orthorhombic lanthanum iron oxide La3FeO6 (Cmc2_1) was studied in the RPA on the spins' coupling (on r²SCAN+U's orbitals) (remark: too small to rank the orders), where its lead of parallel spins by the RPA equals 0.0 meV per magnetic atom.